Computed values

* tetragonal Hf2Ir2CoNiAl2 (P-4m2, no. 115): r2SCAN meta-GGA N(E) within ~0.4 eV of EF 0.414 states/eV per atom, spin polarization P close to the Fermi level 30.28 %, maximum site-projected spin moment 1.443 Bohr magnetons
* orthorhombic Sc2InF7 (Cmmm, no. 65): r2SCAN meta-GGA lattice parameter a 6.553 Å, b 10.78 Å, cell parameter along the c axis 4.071 Å, theoretical density 3.901 g/cc, average distance from each atom to its closest neighbor 2.144 Å, mean bond length at the Sc site for 7-fold coordination 2.086 Å
* tetragonal Ba3ZnN2O (P4/mmm, no. 123), phosphorus incorporated on the nitrogen sublattice (PN), substitution level 1/8: r2SCAN meta-GGA substitution energy -0.42 eV
* tetragonal VTaO4 (I41md, no. 109): r2SCAN meta-GGA maximum site-projected spin moment 1.622 Bohr magnetons
* monoclinic Ba3Sr2SnS6 (C2, no. 5): HSE06 hybrid DFT cell volume per atom 29.9 Å^3/atom
* monoclinic ordered Ga2Si0.5Ge0.5O (C2, no. 5): GAM (remark: doubtful: it includes the strain energy of another functional's geometry) mixing energy relative to Ga2SiO and Ga2GeO in the I-42d structure 2.459 meV atom⁻¹
* Cd2SnSiAs4 (I-42m): optB88-vdW N(E) within ~0.4 eV of EF 0.162 states/eV per atom
* K5AuBi2 (R-3m, no. 166), substitutional Rb impurity at the K site (next to 6 Bi and 8 K), 1 out of 20: HSE06 hybrid DFT lattice parameter a 6.072 Å, cell parameter along the c axis 29.59 Å, ⟨d⟩ from the doped site to its 14 NNs 3.978 Å, ΔV_atom/V_atom 0.490 %